strontium zirconium oxide SrZrO3 (R-3c) by TPSS => energy of formation -3.37 eV per atom [experiment: SrZrO3 (Pnma): formation enthalpy -422.6 kcal/mol (298 K)]